{"compound": "gaseous InMe(O2CH)⁺", "system": "singlet, cation of: (formato)(methyl)indium", "method": "ωB97X-D3(BJ)", "energy of zero-point vibrations [eV]": 1.645}
{"compound": "reaction IrCp(CO)2* + O* → IrCp(CO)* + CO2* on Ir(211)", "method": "rev-vdW-DF2", "remark": "this method missed its lab check; a pose with a barely broken bond is lower; a lower path, on which other bonds change too, may exist; only an estimate, as no saddle converged", "E_act vs. separately adsorbed reactants [eV]": 1.95}
{"compound": "orthorhombic YSi", "space_group": "Cmcm", "system": "C_i", "method": "r2SCAN + defect scattering theory", "remark": "not checked against measurements", "isotropic average of the dilute-limit defect resistivity per at.% [μΩ cm per at.%]": 47.0, "residual resistivity increase per at.% of defects along [100], dilute limit [μΩ cm per at.%]": 76.6, "b-axis residual resistivity per atomic percent in the dilute limit [μΩ cm per at.%]": 53.0, "dilute-limit defect resistivity per at.% for current along c [μΩ cm per at.%]": 11.5}
{"compound": "wurtzite AlN co-doped with Mg (16.7% of cation sites) and Ta (8.33% of cation sites)", "system": "(0001) film, biaxial strain ε = 0%, one Al36Mg8Ta4N48 quasirandom cell, no domain walls", "method": "r2SCAN+rVV10", "remark": "not checked against measurements", "piezoelectric coefficient e33 [C m⁻²]": 1.81, "piezoelectric coefficient e31 [C m⁻²]": -0.57, "piezoelectric coefficient e15 [C m⁻²]": -0.28, "effective piezoelectric stress coefficient e31,f of a clamped film [C m⁻²]": -1.29}
{"compound": "Cu in place of one Si atom 1.9 Å below the Si-terminated PtSi(011) surface", "system": "axes b < a < c", "method": "r2SCAN+rVV10 on rescaled rev-vdW-DF2 geometries", "remark": "the same calculation in rev-vdW-DF2 missed its lab check on pure metals", "substitution energy of Cu for Si relative to bulk Cu and bulk Si [eV]": 0.92, "seg. energy (ref. like site at depth 5.1 Å, negative favors this site) [eV]": 0.43}
{"compound": "Se adatom, S side, on free-standing monolayer Janus 2H-MoSSe", "method": "rev-vdW-DF2", "remark": "such values missed their lab check", "E(0/1+) - E_VBM [eV]": -0.24, "E_CBM - E(0/1+) [eV]": 1.85, "defect level ε(+1/0) with respect to the vacuum level [eV]": -6.10}
{"compound": "interstitial H in amorphous In-Ga-Zn oxide (In:Ga:Zn = 3:1:2)", "system": "168-atom sample no. 2", "method": "DD-PBE0", "remark": "a learned potential made the glass; not checked against measurements", "Ec − E(+1/-1) between the ground-state sites of the two charge states (q = -1: hydride only) [eV]": -0.69, "+1/-1 transition level depth below the conduction band edge, from the global-minimum site of each charge state [eV]": -0.52}
{"compound": "surface reaction Zn(C2H5)_ad → Zn_ad + C2H5_ad on Cu(111)", "method": "optB88-vdW//rev-vdW-DF2", "remark": "this method puts whole depositions too far uphill", "ΔE_rxn (species adsorbed separately) [eV]": 0.61}
{"compound": "4H-SiC", "system": "(Vac_C–P_Si) defect complex, 4H polytype, charge -1, on the C site with 4 Si at 1.89 Å and the Si site with 4 C at 1.89 to 1.90 Å, atom: P with 3 C at 1.86 to 1.88 Å, part of the defect", "method": "r2SCAN meta-GGA", "remark": "the vacancy's electrons may be shared out unevenly", "ground-state partial charge on phosphorus from Bader analysis [e]": 1.16}
{"compound": "gaseous RhCl(CO)2", "method": "PBE0-D3(BJ)", "Rh-Cl bond length (central atom to ligand) [Å]": 2.231, "shortest Rh-C bond length (center to ligand) [Å]": 1.792, "longest Rh–C coordination distance at the Rh center [Å]": 1.854, "IAO charge on the central Rh [e]": 0.44, "net atomic charge of the central rhodium atom by Bader partitioning [e]": 0.59}
{"compound": "gas-phase reaction Rh(C2H4)2(acac) → Rh(C2H4)(acac) + C2H4", "system": "acac: acetylacetonate", "method": "PBE0-D3(BJ)", "remark": "not checked against measurements", "ΔrH(298 K) [kJ/mol]": 175.7, "reaction entropy at 298 K and 1 bar [J/(mol K)]": 180}
{"compound": "SiO2(101) (α-cristobalite, NH2 coverage 4.9 nm⁻²)", "system": "reaction NH2* + BuSH → SBu* + NH3 (BuSH = butanethiol), A = 1.63 nm² per cell", "method": "ωB97M-V//r2SCAN+rVV10 with a CCSD(T) cluster correction", "remark": "r2SCAN+rVV10 missed its lab check on barriers; a higher saddle may lie on the way; the slab has a lower form; the surface is metastable, as it has a lower form", "transition-state energy referenced to the reactants at infinite separation [eV]": 0.49}